Simulation summary

## bare Ru(0001) slab, reaction Hf(MeCp)2Me(OMe) → Hf(MeCp)2(OMe)* + Me* (Hf(MeCp)2Me(OMe) = methoxo(methyl)bis(methylcyclopentadienyl)hafnium) at a full inhibitor layer of butanethiol (bound by BuSH → C4H9S* + ½ H2; 5.7 per nm²), less one molecule per cell,, 1.57 nm² cell
r²SCAN+rVV10 results
remark: not checked against measurements; from a constrained structure, not a true saddle
E_TS relative to the separated reactants: 1.67 eV
activation barrier from the adsorbed state: 2.44 eV
shift of the transition-state energy by the inhibitor, inhibited less uninhibited surface, each at its best site: 3.38 eV